{"formula": "TiMoSi2", "case": "(100) slab, ~8 Å thick, indexed on the ordered crystal's axes, outermost Ti replaced by Zr", "xc": "rev-vdW-DF2", "average DOS within approximately ±0.2 eV of the Fermi level [states/eV per atom]": 0.624}
{"formula": "monoclinic Pd2GeSi", "sg": "Pm", "xc": "PBEsol", "average DOS within approximately ±0.4 eV of the Fermi level [states/eV per atom]": 0.278}
{"formula": "Ga2NAs", "sg": "P-4m2", "case": "neutral N vacancy, 32-atom cell, from the pure elements", "xc": "PET-MAD-S 1.6 (machine-learned potential)", "defect formation enthalpy ΔHf [eV]": 1.44}
{"formula": "wurtzite GaAs", "sg": "P63mc", "case": "(10-10) surface, 7.0 Å film", "measured": "GaAs (F-43m): surface energy = 0.73 J/m² (single crystal, (110) face, indentation bend fracture)", "xc": "PBEsol", "remark": "doubtful: it includes the strain energy of another functional's geometry", "γ_surf [J/m^2]": 0.57}
{"formula": "trigonal PtS2", "sg": "P-3m1", "case": "2D form, layer count 1", "xc": "rev-vdW-DF2", "remark": "doubtful", "harmonic mean of the directional hole effective masses [m_0]": 1.883}
{"formula": "monoclinic SnSSe", "sg": "P21/m", "case": "2D form, layer count 2", "xc": "HSE03", "computed direct band gap [eV]": 1.487}
{"formula": "cubic V6OsGe", "sg": "Pm-3", "case": "antimony on the germanium site (Sb_Ge), sublattice concentration 1/4", "xc": "PBE", "average DOS within approximately ±0.4 eV of the Fermi level [states/eV per atom]": 0.929}
{"formula": "ScInN2", "sg": "Pmm2", "case": "neutral Sc-on-In antisite (site 1 of 3), 24-atom cell, from the pure elements", "xc": "r²SCAN", "defect formation enthalpy ΔHf [eV]": -4.67}
{"formula": "orthorhombic SnGeO4", "sg": "Cmmm", "xc": "PBEsol", "computed band gap [eV]": 0.96}
{"formula": "AgInSn", "sg": "P3m1", "xc": "PBEsol", "average DOS within approximately ±0.2 eV of the Fermi level [states/eV per atom]": 0.434}
{"formula": "monoclinic TaAs2", "sg": "C2/m", "case": "neutral tantalum vacancy (V_Ta), 36-atom host supercell, As-rich regime", "xc": "r²SCAN", "defect formation enthalpy ΔHf [eV]": 2.67}
{"formula": "trigonal Al6P5N", "sg": "P31m", "case": "neutral native nitrogen interstitial (N_i), 36 atoms per supercell", "xc": "PBE+D3(BJ)", "total spin magnetic moment of the cell [Bohr magnetons]": 1, "max. atomic spin moment ms [Bohr magnetons]": 0.106}
{"formula": "rhombohedral Li2CdSiGe2", "sg": "R3m", "xc": "r²SCAN", "average DOS within approximately ±0.4 eV of the Fermi level [states/eV per atom]": 0.200}
{"formula": "As", "sg": "Cmce", "case": "sheet, 3 layers", "xc": "LDA", "average DOS within approximately ±0.2 eV of the Fermi level [states/eV per atom]": 0.077}
{"formula": "γ′-Ni3Al", "sg": "Pm-3m", "case": "(111) facet, 8.1-Å-thick slab", "xc": "PBEsol", "net magnetic moment μ [μB per atom]": 0.19}
{"formula": "IrSi", "case": "(100) slab, around 8 angstroms thick, outermost silicon swapped out for aluminum", "xc": "PBE", "work function φ [eV]": 4.49}
{"formula": "Sn3S2Se4", "sg": "P3m1", "case": "Sb substituting for Se (site 4 of 4), 1 in 16", "xc": "PET-OMAD-S+D3(BJ) (machine-learned potential)", "substitution energy [eV]": 0.90}
{"formula": "SnSi3", "sg": "P3m1", "case": "neutral Sn vacancy, 36-atom cell", "xc": "HSE06", "remark": "doubtful", "total spin magnetic moment of the cell [Bohr magnetons]": 0.000}
{"formula": "HfZrS3Se", "sg": "P3m1", "case": "Br substituting for S (site 1 of 3), 1 in 12", "xc": "PBE+D3(BJ)", "computed occupied-unoccupied gap [eV]": 0.000}
{"formula": "rhombohedral SnAl2GeO6", "sg": "R3", "xc": "LDA", "remark": "doubtful: it includes the strain energy of another functional's geometry", "ΔEf [eV per atom]": -2.40}
{"formula": "B11 TiAg", "case": "(110) facet, 8.1-Å-thick slab", "xc": "LDA", "γ_surf [J/m^2]": 1.99}
{"formula": "monoclinic PtNiGeSi", "sg": "P21/m", "xc": "MACE-MPA-0 (machine-learned potential)", "minimum optical phonon frequency ω_min at the Γ point (imaginary modes negative) [cm^-1]": 76.44}
{"formula": "orthorhombic GaSbSTe2", "sg": "Imm2", "xc": "PBE", "average DOS within approximately ±0.4 eV of the Fermi level [states/eV per atom]": 0.348}
{"formula": "monoclinic Sb2SeTe2", "sg": "Pm", "case": "2D form, layer count 1", "xc": "LDA", "harmonic mean of the directional hole effective masses [m_0]": 0.595}